Within r2SCAN+U, tetragonal NiZnCuF6 in P4_2nm, tetragonal is found to have an E_f of -2.2 eV per atom. Within r²SCAN, NiTiSnS3 in P21/m is found to have an E_f of -0.9 eV per atom. Within r²SCAN, Ca2InGe in P21/m is found to have an E_f of -0.7 eV per atom. orthorhombic Fe2FrTe3 in Cmcm, orthorhombic was studied in r2SCAN+rVV10, where its E_f equals -0.5 eV per atom. Within r²SCAN, tetragonal Ce2ONTe in I-4m2, tetragonal is found to have an E_f of -2.5 eV per atom. Within r²SCAN, Mn2Pd4Pt3 in C2/m is found to have an E_f of -0.4 eV per atom. rhombohedral Pt3Ni in R-3m, rhombohedral was studied in r²SCAN, where its E_f equals -0.1 eV per atom. orthorhombic PtY6S4 in Cmcm, orthorhombic was studied in r²SCAN, where its E_f equals -1.9 eV per atom. Within r2SCAN+U, EuNiF5 in C2/c is found to have an E_f of -3.2 eV per atom. Within r²SCAN, monoclinic Cu3P2O8 in P2_1/c, monoclinic is found to have an E_f of -1.6 eV per atom. Experimentally, Cu3P2O8 (P-1) has a formation enthalpy of -2231.4 kJ/mol (298 K). cubic In2YCa in Fm-3m, cubic was studied in r²SCAN, where its E_f equals -0.6 eV per atom. Within r²SCAN, monoclinic Sn2FeLa2 in C2/m, monoclinic is found to have an E_f of -0.6 eV per atom. tetragonal PtRu4Sc5 in P4/mmm, tetragonal was studied in r²SCAN, where its E_f equals -0.8 eV per atom. Within r2SCAN+rVV10, monoclinic AgTeS2O8 in C2/m, monoclinic is found to have an E_f of -1.1 eV per atom. tetragonal Mn5V4Hf in P4/mmm, tetragonal was studied in r²SCAN, where its E_f equals -0.2 eV per atom. Within r²SCAN, monoclinic Al2Ni8Si in C2/m, monoclinic is found to have an E_f of -0.4 eV per atom. Within r2SCAN+rVV10, monoclinic TlRb2Ge2Cl7 in C2/m, monoclinic is found to have an E_f of -1.4 eV per atom. orthorhombic PdRu3Zr4 in Pmmm, orthorhombic was studied in r²SCAN, where its E_f equals -0.7 eV per atom. Within r²SCAN, YPd5Ga2 in Immm is found to have an E_f of -0.7 eV per atom. Within r²SCAN, monoclinic Al2AsO7H3 in C2/m, monoclinic is found to have an E_f of -2.0 eV per atom. Within r2SCAN+rVV10, monoclinic AuRbSeS2 in C2/c, monoclinic is found to have an E_f of -0.5 eV per atom. Within r²SCAN, Sr3Au9In2 in Immm is found to have an E_f of -0.6 eV per atom. Within r2SCAN+rVV10, Na4LiBr5 in R-3m is found to have an E_f of -1.8 eV per atom. Within r²SCAN, orthorhombic Ga3Sc2 in Cmcm, orthorhombic is found to have an E_f of -0.6 eV per atom.